| crystal | symmetry | case | functional | result |
|---|---|---|---|---|
| monoclinic Na₃LuTiO₅ | C2 | - | DFT-HSE06 | atomic volume 12 A^3/atom |
| rhombohedral Y₂(O₂)₃ | R3̄c | - | r2SCAN+rVV10 | ρ_calc 5.00 g/cm3; cohesion energy 5.55 eV/atom |
| triclinic Ga₄P₄Se₃S₁₃ | P1 | - | evGW0 from r2SCAN | minimum direct band gap (evGW0) 3.93 eV |
| tetragonal BiCdO₂I | I4mm | - | r2SCAN+rVV10 | enthalpy of formation -1.2 eV/atom |
| orthorhombic Mg₃Ni₂AuH₃ | Pmmm | - | DFT-PBE | net magnetic moment μ 0.0 μ_B/atom |
| InGaF4 | Cmcm | - | DFT-HSE06 | computed minimum direct band gap 4.13 eV |
| cubic Cs₂AgRhF₆ | Fm3̄m | - | DFT-HSE06 | computed minimum direct band gap 3.84 eV |
| Cs2BIBr6 | C2/c | - | a learned potential, harmonic, on a structure that the potential relaxed and DFT didn't | frequency of the softest zone-centre optic mode with a machine-learning interatomic potential (negative when imaginary) 12 cm-1; ω_max(Γ) (MLIP, no LO-TO splitting) 630 cm-1; lowest cell-doubling zone-boundary phonon frequency (MLIP, imaginary modes shown as negative) 7 cm-1; largest imaginary phonon frequency from a machine-learning potential (given as negative, 0 if none) 0 cm-1; highest phonon wavenumber calculated with a machine-learning force field 637 cm-1; average phonon frequency from a machine-learning interatomic potential 138 cm-1 |
| Pa14Ni8Cu42Al | P-6 | wavelength: 633, thickness: 10 | DFT-r2SCAN | b* value 0.00; C* (CIE L*C*h) 1; solar absorptance αs (flat surface) 43 %; luminous transmittance in daylight (10 nm film) 23 %; width of the spectral range with hyperbolic behavior 0.00 eV; reflectivity difference ΔR between polarisations at λ = 633 nm 1 points |
| trigonal Tl₂CdAs₂Te₅ | P3m1 | - | r2SCANh | net magnetic moment μ 0.0 μ_B/atom |
| trigonal GaZrS₃ | P3m1 | temperature: 300, mass of: Ga, mass: 45.6 | Boltzmann equation in r2SCAN+rVV10, with Ga's mass set to 45.6 | relative coherence contribution to the lattice thermal conductivity at 300 K (BTE, r2SCAN, one element's mass changed) 1 %; r2SCAN BTE 4ph share of heat-carrying phonon scattering at T = 300 K with mass substitution on one element 9 %; Λ50 at 300 K (phonon BTE, r2SCAN, mass of one element changed) 68.7 nm |
| monoclinic TlNbV₂O₈ | Pc | wavelength: 1064 | at 1064 nm, r2SCAN carried to HSE06's gap by Miller's rule | effective NLO coefficient at 1064 nm for optimised phase-matching angles 6.46 pm/V; phase-matched second-harmonic figure of merit d_eff²/n³ at a fundamental wavelength of 1064 nm 4.84 pm²/V²; Kurtz–Perry effective NLO coefficient dKP at a fundamental wavelength of 1064 nm 7.96 pm/V; max. d_SHG (all polarizations parallel, λ = 1064 nm) 10.44 pm/V |